Calculated properties

rev-vdW-DF2 gives Nb substituting for one Si atom at a depth of 5.6 Å in Si-terminated ZrSi2(021) (axes c < a < b, Nb relaxes off the site) a height of Nb relative to the top atomic plane of the clean surface of -5.91 Å, a deviation of the niobium atom from the regular lattice position of 0.86 Å, a shortest Nb–Si distance of 2.72 Å, a shortest Nb–Zr distance of 2.77 Å, a Bader net atomic charge Q(Nb) of 0.32 e and a maximum atomic displacement d_max in the host of 0.42 Å.

rev-vdW-DF2 gives a single Nb_Si defect in the first atomic layer of Ti5Si3(0001) (Si/Ti termination) a height of Nb relative to the top atomic plane of the clean surface of 0.09 Å, a deviation of the niobium atom from the regular lattice position of 0.11 Å, a shortest Nb–Ti distance of 2.54 Å, a shortest Nb–Si distance of 2.99 Å, a Bader net atomic charge Q(Nb) of -0.81 e and a maximum atomic displacement d_max in the host of 0.23 Å.